Calculated properties

cubic double perovskite Sr2CrMoO6; r2SCAN; net moment 0.20 μB/atom
MnAlSi [I4mm]; r2SCAN's harmonic phonons; zero-point shift of the gap at a fixed lattice, with r2SCAN's phonons -88 meV; shift of the gap at 300 K at a fixed lattice, with r2SCAN's phonons -118 meV
ZrRuAs [P-62m, No. 189]; r2SCAN+rVV10; volume 16.3 Å³/atom
GdWSi [P4/nmm, No. 129]; r2SCAN; energy of formation -0.46 eV/atom
MgHgSe2 [Pmn21, No. 31]; HSE06; energy of the cheapest swap of two unlike atoms 0.00 eV
dimorphite (tetraarsenic trisulfide), Mg(i) center; the study of a defect in DD-RSH-CAM (with r2SCAN+rVV10's lattice and size correction); defect's donor level by DD-RSH-CAM, below the conduction-band bottom 1.96 eV; defect's acceptor level by DD-RSH-CAM, above the valence-band top 2.85 eV; defect's deepest level by DD-RSH-CAM, from the nearer band edge 1.47 eV
NbSe5 [Cmcm]; r2SCAN+rVV10; barrier to sliding 3.99 meV/Å²; barrier to sliding, at the harder gap if there are two 3.99 meV/Å²
Ag2CdSiSeS3 [Cm]; r2SCAN; volume 23.0 Å³/atom
BaZn2O3 (100) [Cmc21, No. 36]; r2SCAN; surface energy 0.83 J/m2
Ta2MnFe3 [P63/mmc, No. 194], double counting: fixed, kelvin: 600; r2SCAN+DMFT at 600 K with a fixed double counting, paramagnetic; paramagnet's gap by DMFT 0.0 eV
Cd3BeSe4 [I-42m]; r2SCAN; density 5.42 g/cm³; energy above competing phases 24 meV/atom; cohesive energy 2.92 eV/atom
Zr30PtSn18Si5 [R-3m, No. 166]; r2SCAN; volume 21.3 Å³/atom
manganese dioxide [I4/m, No. 87], face: (1 0 0), u: Mn 0; r2SCAN+U with 0 eV on Mn; overpotential of oxygen evolution 0.87 V; free energy of the step from OH to O 2.10 eV; free energy of adsorbed OH 0.98 eV
alpha-NaAlO2 [R-3m]; r2SCAN; volume 9.4 Å³/atom
HfAl2Ge [I-4m2, No. 119]; r2SCAN+rVV10; shear modulus 79 GPa; Young's modulus 192 GPa
mercury ferrite [Fd-3m, No. 227]; r2SCAN+U+rVV10; energy of formation -1.29 eV/atom
Sb16Se21S3 [P-1], gap: HSE06, wavelength: 589, thickness: 500; r2SCAN+rVV10 with independent particles and HSE06's gap, where absorption reaches 1 per μm (remark: by direct transitions alone, 0.13 eV above the indirect gap); photon energy at which absorption reaches 1 per μm 1.60 eV
Ce2Ni5Cu5 [Pmmm, No. 47]; r2SCAN; energy of formation -0.20 eV/atom
K2CeMnO4 [P2/m]; r2SCAN+U; shear modulus 39 GPa; Young's modulus 102 GPa
CrZr31N32 [Pm-3m], no spin; r2SCAN; volume 12.0 Å³/atom
YHf2In4 [I4/mmm, No. 139]; r2SCAN+rVV10; energy of formation -0.40 eV/atom
Mo3N2 [R-3m, No. 166]; PBEsol; density 9.53 g/cm³; energy above competing phases 6 meV/atom; states at Fermi level 0.53 per eV per atom
Ti2AlSi3 [Amm2]; r2SCAN+rVV10; energy of formation -0.57 eV/atom
Y3SnC [Pm-3m], (110) surface; r2SCAN+rVV10; work function 2.71 eV
Ba7Cu16AlO16 [I-42m, No. 121]; PBEsol; calculated band gap 0.00 eV
alpha′-Ag3In (111) [Pm-3m, No. 221], sites: 2; the study of adsorption in the RPA (on RPBE's orbitals and r2SCAN's structures); adsorption energy of CO in the RPA 0.19 eV; energy of CO on one atom less that at its best other site, in the RPA -0.37 eV
Hf4BN3 [Pm-3m], (100) surface; RPBE; adsorption energy of N by RPBE -0.59 eV
Ti2TcSi6 [C222, No. 21]; r2SCAN; bulk modulus 175 GPa
HeV8C8 [Imm2], no spin; r2SCAN; energy of formation -0.16 eV/atom
CdGa2GeN4 (102) [I-42m, No. 121]; r2SCAN; ionization energy 5.53 eV
Ca4Ir6O19 [I23, No. 197]; r2SCAN; mass that the first step gives off as O2 1.0 %
ReCu3Si8P12 [P1]; r2SCAN; bulk modulus 104 GPa